Cd3Hg2SeTe4 (R3m), (11-20) surface, 4.5 Å film | HSE06 hybrid DFT | valence band maximum below the vacuum level: 5.74 eV
ordered RbMg0.5Cd0.5F3 (Fm-3m, No. 225), (1 1 0)-oriented surface, 11.9 Å thick film | BEEF-vdW | valence band maximum below the vacuum level: 7.16 eV
beta-AgGaO2, (1 0 0)-oriented surface, 8.2 Å thick film | DFT-LDA | valence band maximum below the vacuum level: 5.91 eV
Ba2Ta2O7 (C2/m, No. 12), (1 1 0)-oriented surface, 18.6 Å thick film | r2SCAN meta-GGA | valence band maximum below the vacuum level: 6.32 eV
BaAg2SiSe2Te2 (C2), (100) surface, 11.0 Å film | r2SCAN meta-GGA (remark: doubtful: the cells may differ in a second way, such as a distortion that only some of them made, so their differences needn't come from the stated change) | valence band maximum below the vacuum level: 5.14 eV
Zr3N4 (R-3m, No. 166), (11-20)-oriented surface, 5.1 Å thick film | DFT (PBEsol) | valence band maximum below the vacuum level: 3.17 eV
ScSe2, sheet | r2SCAN+D3(BJ) | valence band maximum below the vacuum level: 6.36 eV
TiSn3S8 (P2/m, No. 10), isolated sheet, 2 ML | r2SCAN+D3(BJ) | valence band maximum below the vacuum level: 6.77 eV